Calculated properties

YSc5Se3S3 (space group Cm); DFT (LDA) (remark: doubtful: it includes the strain energy of another functional's geometry); energy of mixing from Sc2SeS and Y2SeS in the R3m structure: 19.60 meV/atom